First-principles data

Formula	Symmetry	System	Functional	Result
C10GeSn	P3m1	-	r²SCAN	density ρ 4.722 g/cc; mean nearest-neighbour distance 1.624 Å; length of lattice vector a 2.645 Å; cell length c 18.07 Å; average distance from the C site to its 4 nearest neighbors 1.719 Å
SnTe2	Pa-3	started as pyrite	rVV10	longitudinal sound velocity vl (polycrystalline) 2.559 km/s; polycrystalline transverse sound velocity 0.834 km/s; θD from elastic constants 84.39 K
Al5N3PSb	R3m	-	HSE	average DOS within approximately ±0.2 eV of the Fermi level 0.106 states/eV per atom
CdPbSe4Sn2	Cmmm	-	PET-MAD-S 1.6 (machine-learned potential)	atomic volume 27 Å³/atom
C3In4	R-3m	+4.5% uniaxial strain along [11-20]	GGA-PBEsol	average DOS within approximately ±0.2 eV of the Fermi level 0.064 states/eV per atom; total energy per atom referenced to zero strain 14.33 meV/atom; uniaxial stress (tension positive) 5.981 GPa
AuCu2Sc4Zn	R-3m	-	r2SCAN+SOC	atomic volume 18 Å³/atom
HgMg2Se2Te	Cm	-	PET-MAD-S 1.6 (machine-learned potential)	atomic volume 30 Å³/atom
CoPd2NiSi4	Pm	-1% biaxial strain in the (001) plane	LAK	theoretical E_gap 0.0 eV
Bi2O6Se	Cmce	-	GGA-PBEsol	50th-percentile optical transition energy 5.409 eV
CaO10SrTi4	P1	-3% biaxial strain in the (100) plane, other dimensions held	GGA-PBEsol	total energy per atom referenced to zero strain 19.70 meV/atom; avg. in-plane stress (+ = tension) -8.375 GPa
CoMoTiW	Imm2	on the lattice of TiNbMoCo	vdW-DF-cx	total magnetic moment per atom 0.3 μB/atom
Cr7HfMo4Ta2V2	I-42m	-	SevenNet-l3i5 (machine-learned potential)	atomic volume 14 Å³/atom